First-principles data

DD-PBE0 on HSE06 geometries predicts that N on the O site complexed with N on the O site in hexagonal lanthana (charge -1, spin 1/2, on the O site with 6 La at a mean 2.73 Å and the O site with 4 La at a mean 2.39 Å, about Cs symmetry, nucleus: La with 6 O at 2.35 to 2.74 Å and 1 N at 2.74 Å, 2.74 Å from the atom with the most spin, mean of 2 alike) (remark: this charge is never the stable one; the isotropic part lacks core polarization) has a ¹³⁹La Fermi contact hyperfine coupling of 22.3 MHz and an axial component T of the ¹³⁹La A-tensor (A∥ = a_iso + 2T) of 14.0 MHz.